{"formula": "Cd2ZnS3", "sg": "Cmc21, No. 36", "case": "temperature: 600, bands: hse06, carriers: electrons, doping: 19", "xc": "AMSET without the carriers' screening of phonons (r2SCAN's bands fitted to HSE06's, with spin-orbit coupling)", "Seebeck coefficient with 10¹⁹ electrons per cm³ at 600 K by AMSET [μV/K]": -183, "peak power factor with electrons at 600 K by AMSET [μW/(cm K²)]": 3.5, "peak power factor with electrons at 600 K by AMSET along the best axis [μW/(cm K²)]": 3.6, "ratio of the best axis's peak power factor with electrons at 600 K by AMSET to the worst axis's at that doping": 1.1, "peak figure of merit with electrons at 600 K for an assumed lattice": 0.18}
{"formula": "Ba3CrS5", "sg": "P63/mcm, No. 193", "xc": "r2SCAN meta-GGA", "least plasma energy over polarisations [eV]": 0.02, "ratio of the second-greatest to the greatest of the three principal plasma energies": 0.01, "share of sunlight that a flat surface absorbs [%]": 71, "transmittance of daylight through a film 10 nm thick [%]": 77, "plasmonic quality −ε1/ε2 at 633 nm": 0.00, "reflectance at 633 nm [%]": 17}